Zr₂HfSe₂Te₄ (Cm) / r²SCAN+D3(BJ) / average volume per atom: 29 Å³ per atom
calcium scandium selenide CaScSe₂ (P4/mmm) / r²SCAN / formation energy: -2.0 eV per atom
zirconium niobium oxide ZrNbO₄ (I4₁md) / r²SCAN / D(E) averaged from about 0.4 eV below to about 0.4 eV above E_F: 0.492 states/eV per atom
Zr₃YC₂S₂ (P3m1) / N12 / D(E) averaged from about 0.2 eV below to about 0.2 eV above E_F: 0.369 states/eV per atom
Zr₂Ag₃PdSn₂ intermetallic (Pn3̄m) / r²SCAN / D(E) averaged from about 0.4 eV below to about 0.4 eV above E_F: 0.452 states/eV per atom
CaYRhPd (F-43m), neutral Pd-on-Ca antisite, 32-atom cell / r²SCAN / D(E) averaged from about 0.4 eV below to about 0.4 eV above E_F: 0.444 states/eV per atom
Pt, Sb_Pt, 1 in 27 / PBEsol (remark: doubtful) / ΔE_sub: -0.7 eV
chalcopyrite CuAlSe2 (I-42d) / HSE06 / calculated largest energy gap near the Fermi level: 2.284 eV / calculated ε(lowest unoccupied) − ε(highest occupied): 2.284 eV [experimental value: band gap 2.7 eV]